hydroxylated monoclinic HfO2(001), with 7.6 bridging OH per nm², then modified (OH replaced by F: 5.7 per nm²), recoil ejection of Hf from the surface, surface-normal outward recoil, Hf with 4 Hf-O / 2 Hf-F bonds to the surface, 1.16 Å below the topmost atom, lateral cell 1.06 nm², 0 K
functional: HSE06 on r2SCAN geometries
remark: not checked against measurements
energy required to fully detach neutral Hf without re-optimisation of any atomic positions: 25.60 eV